First-principles data

ordered Zn<sub>0.25</sub>Hg<sub>0.75</sub>Se [Cm] / HSE06 / cell volume per atom: 28 Å³ per atom